Computed values

We ran HSE06 on Ge1 Li1 Rh1 Ti1 in #216 and found that its calculated band gap is 1.91 eV.